DFT results

We ran r2SCAN meta-GGA on MgV2Pd9 (P4/mmm, tetragonal) and found that its electric field gradient V_zz at Mg is 0.28 ×10²¹ V/m², its EFG asymmetry parameter η at the Mg site is 0.00, its magnitude of the Mg quadrupole coupling constant is 1.34 MHz, its maximum magnesium nuclear quadrupole resonance (NQR) frequency is 0.403 MHz, its electric field gradient V_zz at V is -1.34 ×10²¹ V/m² and its EFG asymmetry parameter η at the V site is 0.00.
We ran r2SCAN meta-GGA on EuNi2GeSi (I4mm, tetragonal) and found that its average volume per atom is 16.2 Å3/atom.
We ran r2SCAN meta-GGA on Zr4N (Cmce, orthorhombic) and found that its interband ε_2 averaged over 800–2500 nm is 38.
We ran r2SCAN meta-GGA on BaAgAl2 (Cmcm, orthorhombic) and found that its Ba 5d PDOS at E_F (states/eV/Ba atom) is 0.64, its Ag 4d PDOS at E_F (states/eV/Ag atom) is 0.064 and its Al 3p PDOS at E_F (states/eV/Al atom) is 0.46.
When Li2RhH4 (I4/mmm, tetragonal) is calculated with r2SCAN meta-GGA, the intraband plasma frequency is 4.83 eV, the rms band velocity at the Fermi level is 11.5 ×10⁵ m/s, the figure of merit ρ_0λ is 24.2 ×10⁻¹⁶ Ω m², the minimum unscreened plasma frequency is 0.34 eV, the Drude plasma energy (maximum over directions) is 5.91 eV and the ρ_0λ along the best axis is 16.2 ×10⁻¹⁶ Ω m².
We ran r2SCAN meta-GGA on LaPt2InSi (P4/nmm) and found that its DOS(E_F) (with SOC) is 0.60 per eV per atom.
When Sr2Ni2Zn3 (C2/m) is calculated with r2SCAN meta-GGA, the L* is 78, the CIE a* is 2, the color parameter b* is 5 and the C* value in CIELAB color space is 5.
We ran r2SCAN meta-GGA on Ni3Ir3Ga2 (Pmmm, orthorhombic) and found that its Ni 3d PDOS at E_F (states/eV/Ni atom) is 0.78, its Ir 5d PDOS at E_F (states/eV/Ir atom) is 0.59, its Ga 4s PDOS at E_F (states/eV/Ga atom) is 0.020 and its Ga 4p PDOS at E_F (states/eV/Ga atom) is 0.074.